Computed values

Formula, Symmetry, Case, Method, Remark, Result
α-cristobalite SiO₂(101) with 4.9 Q³ silanols/nm², -, "surface O atom (bonded to Si, and to W of the adsorbate; 0.1 Å above the adsorbate-free surface's top heavy atom) beside the adsorbed product of the step O-H* + WF6 → O-WF5* + HF, 0.61 nm⁻² coverage", r²SCAN on r²SCAN+rVV10 geometries, the product may have lower forms, Q_Bader of O (ground state) -1.26 e; Bader charge of O with the core hole (hole charge included) -0.77 e
hydroxyl-covered monoclinic ZrO₂(1̄11) with a bridging OH density of 4.5 × 10¹⁴ cm⁻², -, "surface O atom (bonded to 3 Zr, and to Hf of the adsorbate; 0.7 Å below the adsorbate-free surface's top heavy atom) beside intact adsorbed HfCl4, 0.75 nm⁻² coverage", r²SCAN on r²SCAN+rVV10 geometries, a bond of the surface opens, Q_Bader of O (ground state) -1.37 e; Bader charge of O with the core hole (hole charge included) -0.84 e
m-hafnium dioxide, -, "Be on the Hf site (Be_Hf), in the q = -2 charge state", DFT-r2SCAN, -, net atomic charge from Bader analysis for one O atom 3.4 Å from the center of the defect -1.36 e; net atomic charge from Bader analysis for one Hf atom 3.5 Å from the center of the defect 2.63 e; net atomic charge from Bader analysis for one Hf atom 3.6 Å from the center of the defect 2.65 e; net atomic charge from Bader analysis for one Hf atom 3.7 Å from the center of the defect 2.65 e; net atomic charge from Bader analysis for one Hf atom 3.8 Å from the center of the defect 2.65 e; net atomic charge from Bader analysis for one O atom 4.7 Å from the center of the defect -1.30 e
"O-covered Ir(111) (0.25 ML, fcc sites, 2×2)", -, "surface O atom (bonded to Ir, and to C of the adsorbate; 0.8 Å above the adsorbate-free surface's top heavy atom) beside reacted EtCOOH (split into C3H5O (on Ir and O) and OH (on Ir)), 0.98 nm⁻² coverage", r²SCAN on r²SCAN+rVV10 geometries, other products may be lower, Q_Bader of O (ground state) -1.12 e; Bader charge of O with the core hole (hole charge included) -0.71 e
Cl–Si(100)(2×1) with one Si–Cl bond per dimer atom, -, "O atom (in O2S; bonded to S) of reacted SO2 (inserted into a surface Si-Si bond), 0.85 nm⁻² coverage", r²SCAN on r²SCAN+rVV10 geometries, other products may be lower, "Q_Bader of O (ground state) -1.25 e; Bader charge of O with the core hole (hole charge included) -0.75 e; number of electrons gained by the adsorbate on core-hole formation from Bader analysis, which overestimates the charge transfer 0.42"
adsorbate-free Ru(0001), -, "O atom (in CHO2; bonded to H and C) of reacted HCOOH (split into CHO2 (on Ru) and H (on Ru)), 0.99 nm⁻² coverage", r²SCAN on r²SCAN+rVV10 geometries, other products may be lower, "Q_Bader of O (ground state) -1.19 e; Bader charge of O with the core hole (hole charge included) -0.75 e; number of electrons gained by the adsorbate on core-hole formation from Bader analysis, which overestimates the charge transfer 0.63"
β-Ga2O3, C2/m, "interstitial O, charge 0, on the O site with 3 Ga at 1.84 to 1.94 Å", DFT-r2SCAN, -, net atomic charge from Bader analysis for one O atom 0.0 Å from the center of the defect -0.68 e; net atomic charge from Bader analysis for one O atom 1.4 Å from the center of the defect -0.75 e; net atomic charge from Bader analysis for one Ga atom 1.9 Å from the center of the defect 1.98 e; net atomic charge from Bader analysis for one Ga atom 2.4 Å from the center of the defect 1.94 e; net atomic charge from Bader analysis for one Ga atom 2.5 Å from the center of the defect 1.93 e; average Bader charge of 2 O atoms 2.5 Å from the defect center -1.29 e
ZnO (zinc(II) oxide), -, "H in an interstitial position paired with Sn on the Zn site (Hᵢ–Sn_Zn), in the q = +1 charge state", DFT-r2SCAN, -, net atomic charge from Bader analysis for one O atom 0.9 Å from the center of the defect -1.27 e; average Bader charge of 2 Zn atoms 2.1 Å from the defect center 1.26 e; net atomic charge from Bader analysis for one Zn atom 2.2 Å from the center of the defect 1.27 e; average Bader charge of 3 O atoms 3.3 Å from the defect center -1.28 e; net atomic charge from Bader analysis for one Zn atom 3.3 Å from the center of the defect 1.27 e; average Bader charge of 3 O atoms 3.4 Å from the defect center -1.28 e
hydroxylated α-Al₂O₃(0001) surface with 15.3 bridging OH groups per nm², -, "surface O atom (bonded to 2 Al, and to Al of the adsorbate; level with the adsorbate-free surface's top heavy atom) beside the adsorbed product of the step O-H* + AlMe2Cl → O-AlMeCl* + CH4, 0.73 nm⁻² coverage", r²SCAN on r²SCAN+rVV10 geometries, the product may have lower forms, Q_Bader of O (ground state) -1.65 e; Bader charge of O with the core hole (hole charge included) -0.93 e
MgO (magnesia), -, "O vacancy defect paired with N on the O site (v_O–N_O), charge -1, atom: O with 6 Mg at 2.06 to 2.15 Å, 3.0 Å from the defect", DFT-r2SCAN, leaves out electrons in basins with no nucleus, QTAIM atomic charge of O in the ground state -1.68 e; Δq_Bader(O) relative to the pristine bulk -0.01 e
monoclinic InGaZnO₄ (IGZO), "P2/m, #10", "interstitial O paired with interstitial O (Oᵢ–Oᵢ), ordered Ga and Zn rows, Q = -2, site: O, coordination: 2 × Ga (d = 1.89–1.90 Å) + 2 × Zn (d = 1.99–2.34 Å)", DFT-r2SCAN, -, net atomic charge from Bader analysis for one O atom 2.7 Å from the center of the defect -1.30 e; net atomic charge from Bader analysis for one Zn atom 2.7 Å from the center of the defect 1.37 e; net atomic charge from Bader analysis for one O atom 2.9 Å from the center of the defect -1.31 e; average Bader charge of 2 O atoms 3.0 Å from the defect center -1.29 e; net atomic charge from Bader analysis for one Zn atom 3.0 Å from the center of the defect 1.35 e; net atomic charge from Bader analysis for one O atom 3.1 Å from the center of the defect -1.31 e
C-type (bixbyite) Y₂O₃(111) without adsorbates, -, "surface O atom (bonded to 3 Y, and to Mo of the adsorbate; 0.1 Å below the adsorbate-free surface's top heavy atom; one of 2 alike) beside reacted MoO2Cl2 (split into ClMoO2 (on O and Y) and Cl (on Y)), 0.52 nm⁻² coverage", r²SCAN on r²SCAN+rVV10 geometries, other products may be lower, Q_Bader of O (ground state) -1.33 e; Bader charge of O with the core hole (hole charge included) -0.83 e; range of initial-state O 1s core-level shifts among like atoms (max − min) 0.21 eV